With HSE, we obtain for a Si dangling bond (backed by two Si and one Ge) with P in place of the Si near the interface of SiO2 on Si0.5Ge0.5(001) strained to Si (0.8 Å from interface 2 on the Si0.5Ge0.5 side) (remark: one site in one model; shallow levels aren't counted) a stable charge from the valence band maximum to the conduction band minimum of Si0.5Ge0.5 of 0.00 e.
With r²SCAN on HSE06 geometries, we obtain for C on O's site next to Ca on Zr's site in monoclinic ZrO2 (P21/c) (charge -1, spin 1/2, on the O site with 3 Zr at a mean 2.09 Å, about C1 symmetry, nucleus: O with 3 Zr at 2.06 to 2.10 Å, 2.77 Å from the atom with the most spin) (remark: in a test radical the isotropic part was over 25% off the all-electron value) a ¹⁷O hyperfine coupling (Axx + Ayy + Azz)/3 of -14.2 MHz and an axial component of the ¹⁷O hyperfine tensor, (A∥ − A_iso)/2 of -4.66 MHz.
Calculations on gaseous RhH3 with ωB97X-D3(BJ) yield an electric dipole magnitude of 2.83 D.
With ωB97M-V//r²SCAN+rVV10, we obtain for the reaction Zn* + THF(g) → Zn(THF)* at a top Zn atom (originally bonded to 5 F) on ZnF2(110) (periodic surface cell, 1.65 nm² in area) (remark: not checked against measurements) a reaction energy of the ligand's uptake of -1.48 eV.
With HSE, we obtain for the complex formed by substitutional B on the Ga site and substitutional Fe on the Ga site in gallium nitride (charge 0, spin 5/2, about C1 symmetry, nucleus: Ga with 4 N at 1.95 to 1.96 Å, 3.24 Å from the atom with the most spin) a ⁶⁹Ga nuclear quadrupole coupling eQV_zz/h of -2.19 MHz, an asymmetry of the EFG tensor of 0.47, a net spin within the atom's Voronoi cell of 0.008 electrons, a s-projected spin magnetization within the atom's PAW sphere of 0.002 electrons, a net p-electron spin within the atom's projector augmented-wave sphere of 0.004 electrons and a d contribution to the site's PAW-sphere spin magnetisation of 0.003 electrons.
Calculations on substitutional Co on the Mg site in ordered Mg0.5Zn0.5O (Pmc21, orthorhombic) (ordered phase of the alloy) with DD-RSH-CAM (remark: this method missed its lab check on levels) yield a ZPL position for electron capture by a center of charge +1 of 2.92 eV, a Franck-Condon shift dFC for capture of an electron by a center of charge +1 of 1.23 eV, an average vibrational quantum for electron capture by a centre of charge +1 of 78 meV, a Huang–Rhys factor (lower bound) for electron capture in the +1 charge state of 15.8, a classical nonradiative multiphonon (NMP) barrier for electron capture in charge state +1 of 0.59 eV and a peak emission energy Eem for electron capture at charge +1 (if radiative) of 1.70 eV.
Calculations on a surface Al atom (bonded to F and 3 N; 1.7 Å below the adsorbate-free surface's top heavy atom) beside intact adsorbed NH3 on AlN(0001) with 75% F coverage relative to the top-layer Al sites (surface coverage 1.00 nm⁻²) with HSE06 ΔSCF on r²SCAN+rVV10 geometries (remark: its lab check passed, but had no case like this; the slab has an unscreened polarization field; the slab's own field lowers the top's lines by roughly 0.55 eV against the substrate's; a bond of the surface opens) yield an Al 2p3/2 binding energy shift relative to the substrate peak of -0.21 eV.
Calculations on an ordered monolayer of the phosphonic acid C2H7O3P (R-PO(OH)2 → RPO3H* + H*, R = ethyl, H* on a surface anion) on bare wurtzite ZnO(10-10) (2.39 × 10¹⁴ molecules/cm², 2 per cell) with rev-vdW-DF2 (remark: not checked against measurements; protons moved, so the layer isn't quite the equation's product) yield a monolayer formation energy per molecule from the uncoated substrate and the vapor (negative values favorable) of -3.45 eV and a reaction energy per unit area relative to the uncoated surface and gas-phase molecules (negative = favorable) of -8.2 eV/nm².